Simulation summary

r2SCAN+rVV10 run on bare GaAs(110), surface As atom (bonded to 3 Ga, and to Hf of the adsorbate; 0.3 Å below the adsorbate-free surface's top heavy atom; one of 2 alike) beside the adsorbed product of the step Hf(NMe2)4 → Hf(NMe2)3* + NMe2*, coverage 0.74 per nm² (remark: the product may have lower forms) finished: shortest bond length As-Ga = 2.40 Å, longest bond length As-Ga = 2.57 Å, bond length As-Hf (to the adsorbate) = 2.69 Å